First-principles data

In₅AlN₆ (indium aluminum nitride) (P31m, no. 157) / r2SCAN / computed lowest direct bandgap 0.643 eV
anti-Ruddlesden-Popper Sr₄P₂O, +3% (001) biaxial strain / PBE+D3 / me* 0.27 mₑ
LiNi₂InF₈ (lithium nickel indium fluoride) (I422, no. 97) / PBE+U / net magnetic moment μ 0.33 μ_B/atom
Bi2AlFeO6 (R3) / SevenNet-l3i5 (machine-learned potential) / C44 50.31 GPa / ν_VRH 0.266 / speed of sound (longitudinal, polycrystalline) 4.671 km s⁻¹ / polycrystalline transverse sound velocity 2.639 km s⁻¹ / θD from elastic constants 380.5 K